adsorbate-free Ru(0001), W atom (in C10H24N3W; bonded to 3 N, and to Ru of the surface) of reacted W(NtBu)2(NMe2)2 (split into C10H24N3W (on Ru) and C2H6N (on Ru)), adsorbed at an areal density of 0.63/nm²; PBEsol ΔSCF on r²SCAN+rVV10 geometries (remark: not checked against measurements; other products may be lower; less sure for a transition metal in a compound); core-level W 4f7/2 binding-energy shift (relative to W bonded to 4 N in gaseous W(NtBu)2(NMe2)2, after adding the adsorbate-free surface's work function) -0.74 eV